Simulation summary

r²SCAN+rVV10 run on Si(100)-(2×1), with one F on each dimer atom, etch step (*Ge)(*Si)(*SiF)SiF + HF(g) → (*Si)(*SiF)SiF2 + *GeH (HF breaking the Si-Ge back bond; Ge in place of one of the site's Si neighbours), 1.18 nm² cell finished: outward dipole moment of the cell at the TS relative to the unreacted surface = 0.07 e Å, Hirshfeld charge of the reacting Ge in the TS = -0.07 e, Hirshfeld charge of the reacting Si in the TS = 0.25 e, Hirshfeld charge of the reacting F in the TS = -0.05 e, Hirshfeld charge of the reacting H in the TS = 0.11 e, μ⊥(products adsorbed) − μ⊥(initial surface) per cell, positive toward the vacuum = -0.04 e Å
r²SCAN+rVV10 run on α-cristobalite SiO2(101) with a surface fluorine density of 4.9 nm⁻², etch step (*O)2SiF2 + HF(g) → (*O)SiF3 + *OH (HF breaking the Si-O back bond; once the site has reacted with 1 HF), 1.63 nm² cell finished: μ⊥(products adsorbed) − μ⊥(initial surface) per cell, positive toward the vacuum = 0.04 e Å